Calculated properties

compound; system; theory; remark; mean bond distance of the stretching bonds [Å]
hydroxylated (101) face of α-cristobalite SiO2 with 4.9 OH nm⁻² present as single silanols; "band of the C-C stretch of CH bonded to two C and Hf (the higher in wavenumber of 2 such; 2 modes per cell) at the reacting site before the step O-Hf(C5H5)(NMe2)2* → O-HfH(C5H5)(NMe2)* + MeN=CH2 (earlier: HfCp(NMe2)3 binds at O-H and loses NMe2 as HNMe2), cell area 1.6 nm²"; PBEsol; -; 1.419
otherwise H-covered Si(001)-2×1; band of the antisymmetric Ge-Si stretch of Si bonded to two Cl and two Ge (one mode per cell) at the reacting site after the step SiCl2(g) → SiCl2* (at the two atoms of one dimer (bare Ge and bare Ge)), 2.4 nm² cell; PBEsol; the product may have lower forms; 2.352
NH2/NH-terminated β-Si3N4(0001) (6.0 NH2 nm⁻², 6.0 NH nm⁻²); band of the symmetric N-H stretch of NH2 bonded to Si (2 modes per cell) at the reacting site after the step N-H* + Hf(NEtMe)4 → N-Hf(NEtMe)3* + HNEtMe, cell area 1.5 nm²; PBEsol; the product may have lower forms; 1.023